DFT results

Within r2SCAN with HSE06 band edges + a polaron self-interaction correction, Si-site Al in sinoite (Si2ON2) (remark: the host's gap may be too narrow; this method missed its lab check) is found to have a (0/1-) charge transition level above the VBM of 1.42 eV and a (0/1-) charge transition level below the CBM of 5.19 eV.
Within LAK on r2SCAN geometries, an O atom (bonded to 2 In and 2 Zn; 3.99 Å from the defect) at an O vacancy holding one H (charge +1; as H on metal; the missing O was bonded to 2 In, 1 Ga and 1 Zn; nearest metals In at 2.1 Å, In at 2.3 Å, Ga at 2.3 Å, Zn at 3.0 Å and Zn at 3.4 Å) in amorphous In-Ga-Zn-O (In:Ga:Zn = 2:1:3) (remark: such values missed their lab check; a learned potential made the glass) is found to have a ¹⁷O quadrupole coupling constant (C_Q) of 3.06 MHz.
the Σ51(117)[1-10] symmetric tilt GB in fcc Au was studied in DFT-PBEsol (remark: not checked against measurements), where its work of separation (W_sep) equals 1.96 J m⁻².
Within r2SCAN+rVV10, one Sc atom on free-standing monolayer h-BN with a six-atom hole (one ring) (in its adsorbed configuration) (remark: this method missed its lab check) is found to have a vertical distance from the sheet midplane of 0.00 Å.
the second transition state in the aqueous cleavage of the Si-O bond of Si(OH)2F-OSiH3 (a cluster model of SiO2) by H2O2 (keeping its O-O bond) (3 further explicit waters, etchant at 1 mol/L, associative path; at this point: H transfer) was studied in B3LYP-D4/C-PCM, where its Si–O distance to the leaving group equals 1.843 Å and its imaginary frequency magnitude equals 546 cm⁻¹.
The reaction Ru(tmm)(CO)3 → Ru(tmm)(CO)2* + CO (Ru(tmm)(CO)3 = tricarbonyl(trimethylenemethane)ruthenium) at a full inhibitor layer of 2,2,6,6-tetramethyl-3,5-heptanedione (enol) (bound by Hthd + OH* → C11H19O2* + H2O; 1.4 per nm²), less one molecule per cell, on OH-terminated amorphous SiO2 (4.1 OH nm⁻²) (supercell area of 1.45 nm²) was studied in optB88-vdW//r2SCAN+rVV10 (remark: not checked against measurements; one patch of a glass that a learned potential made; the slab has a lower form), where its energy of the adsorbed products relative to the separated reactants equals 0.23 eV and its ΔE, separated reactants → separated products equals 0.60 eV.
Within ωB97M-V//ωB97X-D3(BJ), the gas-phase dissociation TaCl3(OtBu)⁺ → TaCl2(OtBu) + Cl⁺ (remark: not checked against measurements; spin-contaminated) is found to have a fragmentation energy at 0 K of 10.96 eV.
Within PBE0-D3(BJ)//ωB97X-D3(BJ), the gas-phase dissociative electron attachment e⁻ + InHCl → InH⁻ + Cl (remark: not checked against measurements) is found to have a thermochemical threshold at 0 K of 2.40 eV.
the aqueous cleavage of the Si-O bond of Si-OH at a corner of the cube Si8O12, whose other corners bear H (a cluster model of SiO2) by HF with H3O⁺ (associative mechanism, 3 additional explicit waters, preformed etchant complex at 1 mol/L) was studied in ωB97M-V/C-PCM//B3LYP-D4 (remark: this method missed its lab check), where its reactant-complex free energy at 25 °C, referenced to the free reactants equals 30.7 kJ mol⁻¹, its ΔG_TS1 vs. isolated reactants (Si–F bond making plus 2 H transfers, T = 25 °C) equals 83.8 kJ mol⁻¹, its free-energy difference at 25 °C (first intermediate, an adduct, minus separated reactants) equals 62.5 kJ mol⁻¹, its ΔG(separated reactants → adduct Int2) at 25 °C equals 32.8 kJ mol⁻¹, its ΔG(TS3, Si–O cleavage) vs. separated reactants at 25 °C equals 60.4 kJ mol⁻¹ and its ΔG_PC relative to isolated reactants (T = 25 °C) equals 9.2 kJ mol⁻¹.
Within PBEsol ΔSCF on r2SCAN+rVV10 geometries, a surface Al atom (bonded to F and 3 O; 1.6 Å below the adsorbate-free surface's top heavy atom) beside intact adsorbed HF on F-terminated amorphous Al2O3 (7.2 F nm⁻²) (surface concentration Γ = 0.90 nm⁻²) (remark: its lab check passed, but had no case like this; one small patch, and a learned potential made the glass; the surface is metastable, as it has a lower form; its calibration, in a metal, may not carry over; at best metastable, as a reacted form is lower; a bond of the surface opens) is found to have an E_B(Al 2p3/2) (adsorbate-free surface E_vac = 0, calibrated to one experimental line) of 80.80 eV.
copper cluster (n = 3) on a bare TiN(100) substrate (adsorption only, no surface reaction) was studied in RPBE (remark: the same calculation in r2SCAN+rVV10 missed its lab check), where its energy of the heaped or upright form less the flat-lying form equals -0.10 eV.
Within scalar-relativistic r2SCAN, an isolated pair of neutral Cr and As atoms (lowest electronic state found) is found to have an energy separation of the two lowest-lying electronic configurations found at an internuclear distance of 0.3 Å of 0.62 eV, an energy separation of the two lowest-lying electronic configurations found at an internuclear distance of 0.8 Å of 0.74 eV, an energy separation of the two lowest-lying electronic configurations found at an internuclear distance of 0.9 Å of 0.42 eV, an energy separation of the two lowest-lying electronic configurations found at an internuclear distance of 1 Å of 0.45 eV, an energy separation of the two lowest-lying electronic configurations found at an internuclear distance of 1.1 Å of 0.08 eV and an energy separation of the two lowest-lying electronic configurations found at an internuclear distance of 1.2 Å of 0.34 eV.
an isolated system of one neutral scandium atom and one neutral hafnium atom (lowest-energy state found, with respect to the isolated atoms) was studied in scalar-relativistic r2SCAN (remark: not checked against measurements; lacks spin-orbit coupling, which matters here), where its two-body interaction energy at 1.6 Å separation equals 7.446 eV, its two-body interaction energy at 1.8 Å separation equals 1.716 eV, its two-body interaction energy at 2 Å separation equals -0.616 eV and its two-body interaction energy at 2.2 Å separation equals -1.297 eV.
Within rev-vdW-DF2, V3B4 [Immm] (remark: not checked against measurements) is found to have a ΔG_f(200 °C), harmonic approximation of -0.803 eV per atom, a ΔG_f(300 °C), harmonic approximation of -0.798 eV per atom and a ΔG_f(400 °C), harmonic approximation of -0.792 eV per atom.
the gas-phase reaction GaMe2(iBu) → GaHMe2 + Me2C=CH2 was studied in PBE0-D3(BJ) (remark: the same calculation in ωB97M-V missed its lab check), where its enthalpy of activation at 298 K (one step) equals 120.3 kJ mol⁻¹ and its S_TS − S_reactants at 298 K and 1 bar, single step equals -30 J/(mol K).
YCoSi2 [Cmcm] (crystal structure from r2SCAN, cell edges c, a, b in order of increasing length) was studied in HSE06 + Boltzmann transport with a constant relaxation time (remark: the same calculation in r2SCAN missed its lab check on Hall coefficients for a constant mean free path; so anisotropic that a polycrystal's value can lie far from the mean), where its ordinary Hall coefficient R_0 at 295 K in a weak field parallel to a (negative for electron-like carriers) equals 1.72 ×10⁻¹⁰ m³/C, its low-field Hall coefficient R_0 for H ∥ b at T = 295 K equals 0.725 ×10⁻¹⁰ m³/C, its weak-field ordinary Hall constant at 295 K for a c-axis field (positive if hole-like) equals 1.07 ×10⁻¹⁰ m³/C and its 295 K ordinary Hall coeff. (low field, avg. over directions, − for electrons, + for holes) equals 1.17 ×10⁻¹⁰ m³/C.